First-principles data

Calculations on a C dangling bond (backed by three C, a C on a Si site of the top layer) with N in place of the C near the interface of SiO2 on the polar faces of 4H-SiC (model 4) (4H-SiC(0001) Si-face/SiO2, interface no. 1, 1.1 Å on the semiconductor side) with TASK (remark: one site in one model; one charge is only metastable; the same calculation in HSE06 missed its lab check) yield an ε(+2/+1) − E_VBM, 4H-SiC of -0.54 eV and an ε(-1/-2) − E_VBM, 4H-SiC of 3.06 eV.